Calculated properties

Compound, Symmetry, System, Method, Result
SrMgGe3(001) slab, Cmcm, 8.1 Å thick film, LDA, density of states within about 0.2 eV of the Fermi level 0.328 states/eV per atom
Ru6Al5P, Immm, "(001) surface, 12.5 Å film", r²SCAN+D3(BJ)-ATM, density of states within about 0.2 eV of the Fermi level 0.747 states/eV per atom
Mn2TiS4, C2/m, -, r2SCAN, density of states within about 0.2 eV of the Fermi level 0.324 states/eV per atom; spin polarisation near the Fermi level 47.91 %; largest spin moment on one atom 4.260 μB
LaHfAs2, R-3m, -, r2SCAN, density of states within about 0.2 eV of the Fermi level 0.382 states/eV per atom; mean Fermi velocity 6.360 10⁵ m/s